Calculated properties

When Ca2Li2STeF2 (space group P4mm) is calculated with HSE12s, the calculated direct band gap is 3.009 eV.

We ran HSE12s on Li3AgY4Se8 (space group P-3m1) and found that its calculated direct band gap is 1.992 eV.